Computed values

silicon(IV) oxide (SiO₂), primary knock-on silicon atom, α-quartz type, PKA coordinated by 4 O, 180-atom supercell, 0 K, recoil direction [0.27 -1 0.73 -0.64], 49° from the direction to a bonded neighbor, impact parameter 1.2 Å with the O atom 3.3 Å ahead, PKA energy 35.7 eV, single trajectory by DFT (r2SCAN) (remark: not checked against measurements) -> total formation energy of the relaxed residual defects 5.18 eV
Sb2Te3, recoiling Te atom, tetradymite structure, bonded to 6 Sb, 140-atom cell at 0 K, at r2SCAN+rVV10's lattice, kicked along [0.09 0.91 -1 -0.23], 41° from pointing at a bonded neighbour, on a line that passes 0.9 Å from the Te atom 4.3 Å ahead, one trajectory after a recoil of 17.2 eV by RPBE on r²SCAN geometries (remark: not checked against measurements) -> total formation energy of the relaxed residual defects 3.39 eV
tungsten(IV) selenide (WSe₂), primary knock-on tungsten atom, 2H, struck atom bonded to 6 Se, 150-atom supercell, T = 0 K, r2SCAN+rVV10 lattice, kick direction near 3° off [1̄010], 38° from pointing at a bonded neighbour, straight-line path 1.6 Å from the W atom 2.9 Å in front, one run after a 42.8 eV kick by RPBE on r²SCAN geometries (remark: not checked against measurements) -> total formation energy of the relaxed residual defects 9.12 eV
tungsten(IV) sulfide (WS₂), primary knock-on tungsten atom, 2H stacking, CN = 6 (S), 150-atom cell, 0 K, cell parameters from r2SCAN+rVV10, launched in the [-0.32 1 -0.68 -0.47] direction, 16° off the nearest bond, miss distance 0.7 Å from the S atom 2.3 Å in front, one MD trajectory, 18.8 eV PKA by PBEsol on r²SCAN geometries (remark: not checked against measurements) -> total formation energy of the relaxed residual defects 9.26 eV
BN, recoiling N atom, hexagonal BN structure, bonded to 3 B, 192-atom cell at 0 K, at r2SCAN+rVV10's lattice, kicked along [1 -0.55 -0.45 -0.43], 45° from pointing at a bonded neighbour, on a line that passes 0.6 Å from the N atom 5.0 Å ahead, one trajectory after a recoil of 24.8 eV by PBEsol on r²SCAN geometries (remark: not checked against measurements) -> total formation energy of the relaxed residual defects 8.77 eV
As₂GaIn, primary knock-on arsenic atom, CuAu-type ordered zinc blende, 2 Ga + 2 In nearest neighbours, 144-atom supercell, 0 K, PKA ≈3° from [1̄1̄1̄] and 2° from the nearest bond, impact parameter 0.1 Å to the In atom 2.6 Å ahead along the path, single trajectory at E_PKA = 11.9 eV by HSE06 on r²SCAN geometries (remark: not checked against measurements) -> total formation energy of the relaxed residual defects 5.01 eV
carborundum (SiC) [P6₃mc], primary knock-on silicon atom, 4H polytype, one of its inequivalent sites, bonded to 4 C, 192-atom supercell, 0 K, PKA direction about 3° from [112̄0] and 37° from pointing at a bonded neighbour, trajectory 0.2 Å off the Si atom 3.1 Å ahead, a single simulation with 56.3 eV given to the recoil by DFT (r2SCAN) (remark: not checked against measurements) -> total formation energy of the relaxed residual defects 11.78 eV
gallium mononitride (GaN) [P6₃mc], primary knock-on nitrogen atom, wurtzite, PKA bonded to 4 Ga, 192-atom supercell at 0 K, launched away from a bonded neighbor about 3° off that bond axis, 68° from the direction to a bonded neighbor, 107° from the c axis, impact parameter 1.4 Å with the N atom 4.3 Å ahead, single trajectory at a PKA energy of 17.2 eV by HSE06 on r²SCAN geometries (remark: not checked against measurements) -> total formation energy of the relaxed residual defects 8.01 eV